DFT results

Calculations on TaZrSTe3 (#156) with r²SCAN+rVV10 yield a calculated VBM–CBM gap of 0.00 eV.
Calculations on CoRhIrV (#47) with SevenNet-l3i5 (machine-learned potential) yield a cell volume per atom of 13.1 Å³ per atom.
Calculations on CuNi2Au4Co (#99) with PET-OMat-S (machine-learned potential) yield a c44 of 78.97 GPa, a Hill-averaged Poisson ratio of 0.378, an aggregate compressional wave velocity VP of 3.751 km s⁻¹, a S-wave velocity of the polycrystalline material of 1.659 km s⁻¹ and an elastic-constant Debye temperature TD of 228.6 K.
Calculations on carbon dioxide-I (at 2 GPa) with HLE17 yield a calculated VBM–CBM gap of 8.49 eV.